formula & space group & system & method & remark & result & expt. \\
\hline
ZrAs$_{2}$S$_{6}$ & P4$_{2}$/m & - & DFT-r2SCAN & - & highest Gamma-point phonon wavenumber of the calculated cell 469.8 1/cm & - \\
HfTi$_{2}$Si$_{3}$O$_{12}$ & P1 & - & r2SCAN0 & doubtful: it includes the strain energy of another functional's geometry & ΔE$_{mix}$ vs. P2 TiSiO$_{4}$ and P2 HfSiO$_{4}$ 0.612 meV per atom & - \\
molybdenum monophosphide (MoP) & P6$_{3}$/mmc & - & SCAN & - & DOS within ~0.4 eV of E$_{F}$ 0.396 states/eV per atom & - \\
platinum diarsenide (PtAs$_{2}$) & P$\bar{3}$m1 & As$_{Pt}^{0}$ defect, 27-atom supercell, As-rich conditions & PBE+D3(BJ) & - & E$_{form}$ 0.33 eV & - \\
WReS$_{2}$TeSe & Pm & - & PBE+D3(BJ) & doubtful: the cell and its end members may not have kept one structure & ΔE$_{mix}$ vs. Pm WReS$_{2}$Se$_{2}$ and Pm WReS$_{2}$Te$_{2}$ -6.679 meV per atom & - \\
wurtzite aluminium arsenide & - & - & DFT-PBE & - & theoretical bandgap energy 1.73 eV & AlAs (cubic, F-43m): band gap = 2.16 eV (indirect) \\
La$_{4}$Sb$_{3}$ & I$\bar{4}$3d & In$_{Sb}$ defect, 1 of 12 replaced & DFT-PBEsol & - & a-axis length 9.580 Å; avg. dopant–NN distance (8 neighbors) 3.346 Å; atomic volume change ΔΩ/Ω$_{0}$ 0.287 % & - \\
CaCdGeP$_{2}$ & P6$_{3}$mc & Ag$_{Cd}$ defect, 1 of 6 replaced & DFT-PBEsol & doubtful & net μ$_{spin}$ per cell 0.456 μB; maximum atom-resolved spin moment 0.029 μB & - \\
TaWMoN$_{3}$ & Pmn2$_{1}$ & V$_{Ta}^{0}$ defect, periodic cell with 24 atoms & DFT-PBEsol & - & mean radial displacement of the defect's first coordination shell (positive outward) 0.072 Å; largest displacement of a host atom 0.096 Å & - \\
HfTi$_{2}$Nb$_{3}$N$_{6}$ & C2/m & - & LAK & - & DOS within ~0.4 eV of E$_{F}$ 0.404 states/eV per atom & - \\
PdPt3 & Pm-3m & (111) surface, 11.4 Å film & DFT-PBE & - & work function 5.53 eV & - \\
bcc Fe & Im-3m & (111) surface, 4.9 Å film & DFT-PBE & - & work function 3.93 eV & work function = 4.81 eV (bcc, single crystal, (111) face, photoemission) \\